DFT results

With r2SCAN, we obtain for the (001) surface of rock-salt NbC (Fm-3m) (13.3 Å film) (remark: doubtful: it includes the strain energy of another functional's geometry) an E$_{surf}$ of 1.44 J/m2. Measurements on NbC (Fm-3m) find a mean surface energy of 2.35 J/m². With PBE, we obtain for the (10$\bar{1}$0) facet of hexagonal cadmium(II) telluride (d$_{slab}$ = 12.1 Å) an E$_{vac}$ − E$_{CBM}$ of 4.09 eV. In experiments on CdTe (zinc blende, F-43m), the electron affinity is 4.28 eV (300 K). With LDA, we obtain for a 2D sheet of thallium monofluoride-I (P4/nmm) (layer number N = 1) an electron effective mass of 0.36 m_0. With PBEsol, we obtain for the (0001) facet of AlCo$_2$Si$_2$ (P$\bar{3}$m1) (d$_{slab}$ = 13.9 Å) a mean density of states in a window of roughly ±0.2 eV centred on E$_F$ of 0.282 states/eV per atom. With PBEsol, we obtain for the (010) facet of GaInPAs (Pm) (d$_{slab}$ = 10.2 Å) an E$_{surf}$ of 0.65 J/m2. With PBE, we obtain for a neutral interstitial Li atom in cubic zirconium(IV) oxide (Fm$\bar{3}$m) (24-site supercell) a calculated largest energy gap near the Fermi level of 2.984 eV and a calculated energy separation between the highest filled and lowest empty states of 0.000 eV. In experiments on undoped ZrO2 (cubic fluorite, Fm-3m), the band gap is 5.8 eV (indirect). With optB88-vdW, we obtain for a neutral interstitial Li atom in ordered Sn$_{0.25}$Si$_{0.75}$ (P$\bar{4}$m2) (Si-rich case, periodic cell with 32 atoms) (remark: doubtful: it includes the strain energy of another functional's geometry) a ΔE$_f$ of 0.21 eV. Calculations on a 2D sheet of ordered W$_{0.5}$Mo$_{0.5}$O$_3$ (Pm) (layer number N = 1) with vdW-DF-C09 yield an E$_f$ of -2.12 eV atom⁻¹. Calculations on a Br-for-Se substitution (next to 6 Sb) in BiSb$_3$Se$_3$Te$_3$ (Cm) (substituted fraction x = 1/9) with SCAN (remark: doubtful) yield a total spin magnetic moment of the cell of 0.029 Bohr magnetons and a largest on-site spin moment of 0.002 Bohr magnetons. Calculations on TiTa$_2$C$_3$ (P$\bar{3}$m1) with PBE yield a mean density of states in a window of roughly ±0.4 eV centred on E$_F$ of 0.325 states/eV per atom. Calculations on the (110) facet of hafnium(IV) silicate (I4$_1$/amd) (d$_{slab}$ = 4.7 Å) with PBE yield an E$_{vac}$ − E$_{CBM}$ of 3.88 eV. Calculations on a neutral interstitial B atom in Al$_7$Cu (Pmmm) (Al-rich case, periodic cell with 32 atoms) with PET-MAD-S 1.6 (machine-learned potential) yield a ΔE$_f$ of 1.25 eV. Calculations on the (11-20) surface of θ-TaN (P-6m2) (5.9 Å film) with PBEsol yield a mean density of states in a window of roughly ±0.2 eV centred on E$_F$ of 0.582 states/eV per atom. Calculations on the (010) surface of WMo2AlN4 (Cm) (4.6 Å film) with PBE yield a mean density of states in a window of roughly ±0.2 eV centred on E$_F$ of 0.261 states/eV per atom. With r2SCAN, we obtain for the (100) facet of Ni$_4$Pd (C2/m) (d$_{slab}$ = 10.8 Å) a mean NN distance of 2.427 angstrom, a vertical distance between the film's topmost and bottommost nuclei of 9.716 angstrom and a minimum nearest-neighbour distance of 2.344 angstrom. With PBE+D3, we obtain for β-Ga2O3 (C2/m) a calculated minimum vertical band gap of 1.928 eV. Experimentally, it has a smallest direct gap of 4.9 eV (β, ARPES).